Computed values

formula, symmetry, system, method, remark, result
monoclinic HfO2, P21/c, "Sc on Hf's site next to interstitial H, charge -1, spin 1/2, about C1 symmetry, nucleus: Hf with 7 O at 2.08 to 2.24 Å, 3.34 Å from the atom with the most spin", HSE06, this charge is never the stable one, net spin on the atom (in its Voronoi cell) 0.115 electrons; net s spin on the atom (in its PAW sphere) 0.001 electrons; net p spin on the atom (in its PAW sphere) 0.002 electrons; net d spin on the atom (in its PAW sphere) 0.101 electrons
monoclinic zirconium oxide, -, "pair made of H in an interstitial position and Nb at the Zr position, charge +1, spin 1/2, about C1 symmetry, nucleus: Zr with 7 O at 2.05 to 2.26 Å, 3.41 Å from the atom with the most spin", DD-PBE0 on HSE06 geometries, -, net spin on the atom (in its Voronoi cell) 0.008 electrons
zinc-blende InP, F-43m, "C on P's site next to a vacancy of P, charge +1, spin 1/2, about Cs symmetry, nucleus: In with 3 P at 2.52 Å, 4.43 Å from the atom with the most spin, mean of 2 alike", r2SCAN on HSE06 geometries, this charge is never the stable one, net spin on the atom (in its Voronoi cell) 0.149 electrons
diamond cubic elemental silicon, Fd-3m, "pair made of substitutional Sn and substitutional Se, charge +1, spin 1/2, about C3v symmetry, nucleus: Si with 4 Si at 2.35 to 2.36 Å, 8.15 Å from the atom with the most spin, mean of 3 alike", PBEsol on HSE06 geometries, probably depends on the cell's size, net spin on the atom (in its Voronoi cell) 0.004 electrons
4H-carborundum, -, "S at the Si position, 4H polytype, charge -1, spin 1/2, on the quasi-cubic site of Si, about Cs symmetry, nucleus: C with 4 Si at 1.88 to 1.92 Å, 3.14 Å from the atom with the most spin", r2SCAN on HSE06 geometries, -, net spin on the atom (in its Voronoi cell) 0.013 electrons
zinc-blende gallium monoarsenide, F-43m, "pair made of H in an interstitial position and B at the Ga position, charge 0, spin 1/2, about C3v symmetry, nucleus: Ga with 4 As at 2.45 Å, 6.59 Å from the atom with the most spin, mean of 3 alike", r2SCAN on HSE06 geometries, -, net spin on the atom (in its Voronoi cell) 0.006 electrons
wurtzite GaN, P63mc, "Si on Ga's site next to interstitial N, charge +1, spin 1/2, about Cs symmetry, nucleus: Ga with 4 N at 1.96 Å, 2.9 Å from the atom with the most spin", DD-PBE0 on HSE06 geometries, -, net spin on the atom (in its Voronoi cell) 0.002 electrons
β-gallia, -, "pair made of N at the O position and Ca at the Ga position, charge +3, spin 1/2, on the O site with 3 Ga at a mean 1.91 Å and the Ga site with 6 O at a mean 2.00 Å, about C1 symmetry, nucleus: O with 1 N at 1.36 Å and 2 Ga at 2.02 to 2.15 Å, 1.36 Å from the atom with the most spin", r2SCAN on HSE06 geometries, -, net spin on the atom (in its Voronoi cell) 0.122 electrons
zinc-blende Si0.5Ge0.5, F-43m, "pair made of H in an interstitial position and Ga at the Si position, an ordered alloy, charge -1, spin 1/2, about Cs symmetry, nucleus: Ge with 1 H at 1.72 Å, 2 Si at 2.36 Å and 1 Ga at 2.40 Å, 3.29 Å from the atom with the most spin", PBEsol on HSE06 geometries, this charge is never the stable one; probably depends on the cell's size, net spin on the atom (in its Voronoi cell) 0.084 electrons
2H-aluminium nitride, -, "pair made of Zr at the Al position and Ti at the Al position, charge -1, spin 1/2, about Cs symmetry, nucleus: Zr with 5 N at 2.09 to 2.59 Å, part of the defect and with the most spin", HSE06, the ground state is unsure, net spin on the atom (in its Voronoi cell) 0.433 electrons; net s spin on the atom (in its PAW sphere) 0.027 electrons; net d spin on the atom (in its PAW sphere) 0.268 electrons; net f spin on the atom (in its PAW sphere) 0.001 electrons
HfZrO4, Pc, "Ti on Hf's site next to Y on Zr's site, polar orthorhombic phase, Hf and Zr in alternate (001) planes, charge 0, spin 1/2, about C1 symmetry, nucleus: Zr with 7 O at 1.98 to 2.29 Å, 3.15 Å from the atom with the most spin", PBEsol on HSE06 geometries, "a lower, rearranged state exists", net spin on the atom (in its Voronoi cell) -0.004 electrons
rutile tin(IV) oxide, P4_2/mnm, "pair made of N at the O position and N at the O position, charge +1, spin 1/2, about C1 symmetry, nucleus: Sn with 5 O at 2.03 to 2.08 Å and 1 N at 2.13 Å, 2.13 Å from the atom with the most spin", DD-PBE0 on HSE06 geometries, this charge is never the stable one, net spin on the atom (in its Voronoi cell) -0.005 electrons
zircon (ZrSiO4), -, "pair made of F at the O position and F at the O position, charge +1, spin 1/2, about C2 symmetry, nucleus: Si with 4 O at 1.61 to 1.63 Å, 3.6 Å from the atom with the most spin, mean of 2 alike", r2SCAN on HSE06 geometries, this charge is never the stable one, net spin on the atom (in its Voronoi cell) 0.006 electrons
alpha-germanium, -, "pair made of a monovacancy and substitutional C, at the measured lattice, charge -2, spin 1, about Cs symmetry, nucleus: Ge with 3 Ge at 2.49 to 2.52 Å, 4.19 Å from the atom with the most spin, mean of 2 alike", HSE06, -, net spin on the atom (in its Voronoi cell) 0.181 electrons; net s spin on the atom (in its PAW sphere) 0.051 electrons; net p spin on the atom (in its PAW sphere) 0.069 electrons; net d spin on the atom (in its PAW sphere) 0.001 electrons
zinc-blende GaP, F-43m, "Sb on Ga's site, charge -1, spin 1/2, about C3v symmetry, nucleus: P with 4 Ga at 2.36 to 2.37 Å, 3.85 Å from the atom with the most spin, mean of 3 alike", DD-PBE0 on HSE06 geometries, -, net spin on the atom (in its Voronoi cell) 0.013 electrons
α-quartz SiO2, P3221, "S on O's site next to a vacancy of O, charge -1, spin 1/2, about C1 symmetry, nucleus: Si with 2 O at 1.66 to 1.69 Å, 1 S at 2.15 Å and 1 Si at 2.37 Å, with the most spin", DD-PBE0 on HSE06 geometries, "a lower, rearranged state exists", net spin on the atom (in its Voronoi cell) 0.333 electrons
sinoite (disilicon dinitride oxide), -, "Co at the Si position, charge 0, spin 5/2, about C1 symmetry, nucleus: Si with 1 O at 1.62 Å and 3 N at 1.71 to 1.73 Å, 3.06 Å from the atom with the most spin", DD-PBE0 on HSE06 geometries, -, net spin on the atom (in its Voronoi cell) 0.015 electrons
HfSiO4 (hafnium(IV) silicate), I4_1/amd, "Sc at the Hf position, charge 0, spin 1/2, about C1 symmetry, nucleus: Si with 4 O at 1.59 to 1.67 Å, 1.67 Å from the atom with the most spin", r2SCAN on HSE06 geometries, "a lower, rearranged state exists", net spin on the atom (in its Voronoi cell) -0.012 electrons
β-Si3N4, P63/m, "Os on Si's site, charge +2, spin 1, about Cs symmetry, nucleus: Si with 4 N at 1.71 to 1.79 Å, 3.1 Å from the atom with the most spin, mean of 2 alike", DD-PBE0 on HSE06 geometries, the ground state is unsure, net spin on the atom (in its Voronoi cell) 0.010 electrons
InGaZnO4 (indium gallium zinc oxide), P2/m, "pair made of F in an interstitial position and W at the In position, Ga and Zn ordered in rows, charge +1, spin 1/2, on the In site with 6 O at a mean 2.19 Å, about Cs symmetry, nucleus: W with 6 O at 1.74 to 2.08 Å, part of the defect and with the most spin", HSE06, sensitive to the k-mesh, net spin on the atom (in its Voronoi cell) 0.770 electrons; net s spin on the atom (in its PAW sphere) 0.057 electrons; net p spin on the atom (in its PAW sphere) 0.002 electrons; net d spin on the atom (in its PAW sphere) 0.750 electrons; net f spin on the atom (in its PAW sphere) 0.001 electrons
A-type lanthanum(III) oxide, -, "pair made of Si at the La position and Ge at the La position, charge +1, spin 1/2, about C1 symmetry, nucleus: La with 7 O at 2.31 to 3.01 Å, 4.88 Å from the atom with the most spin", DD-PBE0 on HSE06 geometries, this charge is never the stable one, net spin on the atom (in its Voronoi cell) 0.004 electrons
cubic yttrium(III) oxide, Ia-3, "pair made of a missing O atom and Al at the Y position, charge +1, spin 1/2, on the Y site with 6 O at a mean 2.28 Å, about C1 symmetry, nucleus: Y with 5 O at 2.20 to 2.34 Å, 4.1 Å from the atom with the most spin", r2SCAN on HSE06 geometries, -, net spin on the atom (in its Voronoi cell) 0.216 electrons
anatase (titanium(IV) oxide), -, "Mn at the Ti position, charge 0, spin 3/2, about D2d symmetry, nucleus: Mn with 6 O at 1.89 to 1.90 Å, part of the defect and with the most spin", PBEsol on HSE06 geometries, -, net spin on the atom (in its Voronoi cell) 2.647 electrons
α-aluminium oxide, -, "Cr at the Al position, charge +1, spin 1, about C1 symmetry, nucleus: Cr with 6 O at 1.84 to 1.96 Å, part of the defect and with the most spin", DD-PBE0 on HSE06 geometries, -, net spin on the atom (in its Voronoi cell) 1.959 electrons
tetragonal strontium titanium oxide, -, "Au at the Ti position, charge -2, spin 1/2, about C1 symmetry, nucleus: Au with 6 O at 2.09 to 2.33 Å, part of the defect and with the most spin", DD-PBE0 on HSE06 geometries, this charge is never the stable one; some of the distortion may be the host's own, net spin on the atom (in its Voronoi cell) 0.541 electrons